Calculated properties

trigonal Cu$_{3}$Ag$_{2}$Rh (P3m1, No. 156) by MACE-MPA-0 (machine-learned potential) => ΔE$_{f}$ 0.1 eV atom⁻¹
tetragonal SnAg$_{2}$SrSe$_{4}$ (I-42m, No. 121) by HSE06 (remark: doubtful: it includes the strain energy of another functional's geometry) => ΔE$_{f}$ -0.8 eV atom⁻¹
cubic Hg$_{3}$PbTe$_{4}$ (P-43m, No. 215) by LDA => ΔE$_{f}$ -0.1 eV atom⁻¹
tetragonal ordered SnS$_{0.25}$Se$_{0.75}$ (P4/mmm, No. 123) by PBEsol => ΔE$_{f}$ -0.4 eV atom⁻¹
tetragonal SnPt$_{2}$Sr$_{5}$ (I4/mcm, No. 140) by PBEsol => ΔE$_{f}$ -0.7 eV atom⁻¹
rhombohedral VTi$_{3}$C$_{3}$N (R3m, No. 160) by WC (remark: doubtful: it includes the strain energy of another functional's geometry) => ΔE$_{f}$ -1.2 eV atom⁻¹
Sc2CdS4 (Fd-3m) by SevenNet-0 (machine-learned potential) => ΔE$_{f}$ -1.6 eV atom⁻¹
cubic SnNb (P2$_{1}$3, No. 198) by PBEsol => ΔE$_{f}$ -0.2 eV atom⁻¹
monoclinic TiPbBaSe$_{4}$ (P2$_{1}$/m, No. 11) by LAK (remark: doubtful: it includes the strain energy of another functional's geometry) => ΔE$_{f}$ -1.4 eV atom⁻¹
orthorhombic VBa$_{2}$O$_{3}$H (Immm, No. 71) by PBEsol => ΔE$_{f}$ -2.2 eV atom⁻¹
Ge2SSe3, sheet by r2SCAN => ΔE$_{f}$ -0.2 eV atom⁻¹
monoclinic YBa$_{5}$C$_{6}$ (C2/m, No. 12) by MACE-MPA-0 (machine-learned potential) => ΔE$_{f}$ 1.1 eV atom⁻¹
trigonal HgCd$_{2}$Se$_{2}$Te (P3m1, No. 156) by HSE06 (remark: doubtful: it includes the strain energy of another functional's geometry) => ΔE$_{f}$ -0.6 eV atom⁻¹
orthorhombic Sn$_{2}$ZnHgSb$_{4}$ (Aem2, No. 39) by HSE06 (remark: doubtful: it includes the strain energy of another functional's geometry) => ΔE$_{f}$ 0.0 eV atom⁻¹
Tl2MgBr2Cl2 (I4/mmm) by PET-MAD-S 1.6 (machine-learned potential) => ΔE$_{f}$ -1.5 eV atom⁻¹
trigonal Cu$_{3}$Ti$_{2}$Hf$_{2}$ (P3m1, No. 156) by r2SCAN => ΔE$_{f}$ 0.0 eV atom⁻¹
hexagonal AlInV$_{4}$C$_{2}$ (P-6m2, No. 187) by SCAN (remark: doubtful: it includes the strain energy of another functional's geometry) => ΔE$_{f}$ -0.5 eV atom⁻¹
In2B2P3As (P3m1) by HSE06 => ΔE$_{f}$ 0.0 eV atom⁻¹
monoclinic Cr$_{3}$Te$_{2}$Se$_{2}$ (C2/m, No. 12) by r2SCAN+rVV10 => ΔE$_{f}$ -0.6 eV atom⁻¹
rhombohedral TlLaS$_{2}$ (R-3m, No. 166) by PBEsol => ΔE$_{f}$ -1.5 eV atom⁻¹
tetragonal SnHg$_{2}$SiP$_{4}$ (I-4, No. 82) by HSE06 => ΔE$_{f}$ -0.1 eV atom⁻¹
rhombohedral FeSc$_{2}$CaSe$_{6}$ (R-3, No. 148) by PBEsol => ΔE$_{f}$ -1.2 eV atom⁻¹
monoclinic IrLaBa$_{2}$O$_{6}$ (C2/m, No. 12) by BEEF-vdW (remark: doubtful: it includes the strain energy of another functional's geometry) => ΔE$_{f}$ -2.4 eV atom⁻¹
monoclinic C$_{10}$F$_{8}$N$_{2}$ (P2$_{1}$/c, No. 14) by HSE06+D3(BJ) (remark: doubtful: it includes the strain energy of another functional's geometry) => ΔE$_{f}$ -0.6 eV atom⁻¹
Ti4VC2N3 (R3m) by PBEsol => ΔE$_{f}$ -1.4 eV atom⁻¹
Zr2Si (P63/mmc) by LDA (remark: doubtful: it includes the strain energy of another functional's geometry) => ΔE$_{f}$ -0.7 eV atom⁻¹ [observed: Zr2Si (I4/mcm): formation enthalpy = -210 kJ/mol (298 K)]
trigonal Zn$_{2}$YO$_{6}$ (P-31m, No. 162) by PBEsol => ΔE$_{f}$ -1.1 eV atom⁻¹
tetragonal GaPb$_{2}$NaO$_{4}$ (I-42m, No. 121) by r2SCAN => ΔE$_{f}$ -1.5 eV atom⁻¹
tetragonal GaFeMo (I4mm, No. 107) by RPA@PBEsol (remark: doubtful: it includes the strain energy of another functional's geometry) => ΔE$_{f}$ 0.0 eV atom⁻¹
Cd4Zn2S3Se3 (C2/m) by SevenNet-l3i5 (machine-learned potential) => ΔE$_{f}$ -0.5 eV atom⁻¹
tetragonal Bi$_{2}$CuNaO$_{2}$Se$_{2}$ (P-4m2, No. 115) by PBEsol => ΔE$_{f}$ -0.8 eV atom⁻¹
hexagonal GaCuZr (P6$_{3}$/mmc, No. 194) by PET-OMat-S (machine-learned potential) => ΔE$_{f}$ -0.4 eV atom⁻¹